## substitutional Ni at a site 1.2 Å below the Rh(110) surface
rev-vdW-DF2 results
height h of Ni above the top atoms of the bare surface: -1.28 Å
deviation of the nickel atom from the regular lattice position: 0.07 Å
nearest Ni–Rh separation: 2.60 Å
net Bader charge of Ni: 0.17 e
largest shift in a host atom's position: 0.06 Å